According to r2SCAN+D3(BJ)-ATM, the (001) surface of Sc5S2 in C2/c (6.2 Å film) has a density of states within about 0.2 eV of the Fermi energy of 1.235 states/eV per atom.
According to SCAN+rVV10, Y2CrAgC in P4/mmm has a density of states within about 0.4 eV of the Fermi energy of 0.466 states/eV per atom, a degree of spin polarisation around EF of -14.56 % and a largest atomic spin magnetic moment of 2.975 Bohr magnetons.
According to DFT (PBEsol), the (110) face of VMn2As in Fm-3m (12.0 Å thin film) (remark: doubtful) has a work function of 4.51 eV.
According to SCAN+rVV10, Pt2Al3 in P-3m1 has a density of states within about 0.4 eV of the Fermi energy of 0.178 states/eV per atom.
At the HSE06+D3(BJ) level, neutral antisite S on the Se sublattice (next to 3 Mo) in ordered W0.25Mo0.75SSe in P-6m2 (periodic cell with 36 atoms) shows a calculated largest eigenvalue gap in the neighborhood of the Fermi level of 1.163 eV and a calculated energy gap between occupied and unoccupied states of 1.163 eV.
At the DFT-LDA level, Na2ReI6 in P-31m (remark: not the ground state) shows a total magnetic moment per atom of 0.33 μ_B/atom.
According to WC, the (100) surface of CaCu2As2 in P4/nmm (4.1 Å film) has a work function of 4.06 eV.
According to DFT-LDA, neutral antisite Se on the S sublattice (next to 4 Cd) in Cd3Zn3S2Se4 in P3m1 (48-atom supercell, referenced to the pure elements) (remark: doubtful: it includes the strain energy of another functional's geometry) has a formation enthalpy of 0.24 eV.
According to BEEF-vdW, the (010) face of Sc5ZrP6 in C2/m (5.6 Å thin film) has a calculated energy band gap of 0.00 eV.
According to HSE06 hybrid DFT, neutral antisite Sn on the Ge sublattice (site 2 of 7) in ordered Sn0.375Ge0.4375Si0.1875 in Pm (32-atom supercell, referenced to the pure elements) (remark: doubtful: it includes the strain energy of another functional's geometry) has a formation enthalpy of -0.09 eV.
According to HSE06 hybrid DFT, neutral antisite Ga on the Sn sublattice in La5Ga2Sn in I4/mcm (32-atom supercell, referenced to the pure elements) (remark: doubtful: it includes the strain energy of another functional's geometry) has a formation enthalpy of 1.00 eV.
At the MS-B86bl level, the (100) face of CaScTaIr2 in I-4m2 (6.5 Å thin film) (remark: doubtful: it includes the strain energy of another functional's geometry) shows an E_surf of 1.62 J m⁻².
At the MS0 level, a thin (100)-oriented layer of TaV5C4 (thickness: approx. 12 Å, indexing: ordered cell, substitution: W for outermost V) shows a density of states within about 0.2 eV of the Fermi energy of 0.603 states/eV per atom.
At the HISS level, the (100) face of MoRu4Al3 in I4/mmm (4.2 Å thin film) (remark: doubtful: it includes the strain energy of another functional's geometry) shows an E_surf of 2.95 J m⁻².
According to r2SCAN+D3(BJ), ordered Hg0.25Zn0.75Te in Cm has a heat of formation of -0.43 eV per atom.
At the rev-vdW-DF2 level, a Rh dopant on an Ir site in Mg4IrZn in I4/m (1 out of 10) (remark: doubtful: it includes the strain energy of another functional's geometry) shows a ΔE_sub of -0.07 eV.